Simulation summary

We ran DFT (PBEsol) on the NaCdSb (010) surface (No. 62) (9.4 Å thick) and found that its surface energy per unit area is 0.42 J/m².
When the FeNiB2 (110) surface (No. 38) (4.1 Å thick) is calculated with DFT (PBEsol), the surface energy per unit area is 2.29 J/m².
We ran RPBE on the TiNbGe2 (010) surface (No. 65) (7.0 Å thick) (remark: doubtful: it includes the strain energy of another functional's geometry) and found that its surface energy per unit area is 0.96 J/m².
We ran DFT (PBEsol) on the Zr2NC (11-20) surface (No. 166) (9.8 Å thick) and found that its surface energy per unit area is 3.25 J/m².
We ran DFT-LDA on the hexagonal WN (11-20) surface (No. 187) (5.7 Å thick) (remark: doubtful: it includes the strain energy of another functional's geometry) and found that its surface energy per unit area is 2.39 J/m².
When the Co2B (101) surface (No. 140) (8.0 Å thick) is calculated with MACE-MPA-0 (machine-learned potential), the surface energy per unit area is 2.72 J/m².
When the CoAgAl4 (11-20) surface (No. 166) (6.2 Å thick) is calculated with DFT (PBE), the surface energy per unit area is 1.23 J/m².
When the PtAu5 (100) surface (No. 12) (14.2 Å thick) is calculated with PET-OMat-S (machine-learned potential), the surface energy per unit area is 0.76 J/m².